Q: What does rev-vdW-DF2 give for an ordered monolayer of the phosphonic acid C18H39O3P (R-PO(OH)2 → RPO3H* + H*, R = octadecyl, H* on a surface anion) on adsorbate-free β-phase Ga2O3(010) (molecules packed at 2.91 per nm², 2 to a cell) (remark: this kind of calculation missed its lab check; protons moved, so the layer isn't quite the equation's product; includes a rearrangement of the surface)?
A: The monolayer thickness (from the uncoated surface's top atom to the molecules', not counting H) is 14.4 Å.

Q: What does rev-vdW-DF2 give for an ordered monolayer of the carboxylic acid C12H24O2 (R-COOH → RCOO* + ½ H2, R = undecyl) on bare Ir(111) (3.93 molecules per nm², 1 per cell) (remark: this kind of calculation missed its lab check)?
A: The monolayer thickness (from the uncoated surface's top atom to the molecules', not counting H) is 12.7 Å.

Task: estimate the rev-vdW-DF2 result for an ordered monolayer of the sulfonic acid C12H26O3S (R-SO3H → RSO3* + H*, R = dodecyl, H* on a surface anion) on bare tetragonal SrTiO3(001), TiO2-ended (3.3 molecules per nm², 1 per cell) (remark: this kind of calculation missed its lab check).
Answer: monolayer thickness (from the uncoated surface's top atom to the molecules', not counting H) 11.6 Å

Q: What does rev-vdW-DF2 give for an ordered monolayer of the sulfonic acid C6H6O3S (R-SO3H → RSO3* + ½ H2, R = phenyl) on clean Ru(0001) single-crystal surface (molecules packed at 3.17 per nm², 1 to a cell) (remark: this kind of calculation missed its lab check)?
A: The monolayer thickness (from the uncoated surface's top atom to the molecules', not counting H) is 7.1 Å.

Q: What does rev-vdW-DF2 give for an ordered monolayer of the thiol C11H24S (R-SH → RS* + ½ H2, R = undecyl) on bare RuAl(110) surface (molecules packed at 3.99 per nm², 1 to a cell) (remark: this kind of calculation missed its lab check; r2SCAN+rVV10's magnetism here may be an artefact)?
A: The monolayer thickness (from the uncoated surface's top atom to the molecules', not counting H) is 12.1 Å.